crystal	symmetry	system	functional	remark	result
MgPd5Bi	#123	neutral vacant Mg site, 28-site supercell	r2SCAN	-	average outward movement of the atoms coordinating the defect site -0.034 Å; maximum host-atom displacement 0.050 Å
Ca2Pd3Bi	R-3m	neutral Pd-on-Bi antisite, 24-atom cell	HSE12s	-	density of states within about 0.4 eV of the Fermi energy 0.310 states/eV per atom
Ta5NbW6	#71	-	LDA	doubtful: it includes the strain energy of another functional's geometry	E_form -0.09 eV/atom
YTaN2O	Pmc21	(010) surface, 12.2 Å film	AM05	-	ionisation energy 4.91 eV